| crystal | symmetry | case | method | remark | energy of substitution [eV] |
|---|---|---|---|---|---|
| Cd₄AsSe₂I | I4̄2m | tellurium atom occupying a selenium lattice site (Te(Se)), 1 in 8 | hybrid DFT (HSE06) | doubtful: it includes the strain energy of another functional's geometry | 0.32 |
| SnAu₂Mg | P4/mmm | indium atom occupying a gold lattice site (In(Au)), 1 in 16 | DFT (r2SCAN) | - | 0.67 |
| InGa7Te3Se5 | P3m1 | S substituting for Se (site 3 of 5), 1 in 15 | rVV10 | - | -0.22 |
| PbGeTeO₆ | P312 | sulfur atom occupying a tellurium lattice site (S(Te)), 1 in 6 | DFT-PBEsol | - | 1.01 |
| hexagonal HfB₂ | - | titanium atom occupying a hafnium lattice site (Ti(Hf)), 1 in 8 | r2SCAN+SOC | - | 0.08 |
| Ga₆CoBa | P4/mmm | copper atom occupying a cobalt lattice site (Cu(Co)), 1 in 4 | SevenNet-l3i5 (machine-learned potential) | - | -0.06 |
| InSb | P3m1 | gold atom occupying an indium lattice site (Au(In)), 1 in 18 | DFT-PBEsol | doubtful | 0.83 |
| AlMo | Fd3̄m | germanium atom occupying an aluminum lattice site (Ge(Al)), 1 in 16 | hybrid DFT (HSE06) | - | 1.16 |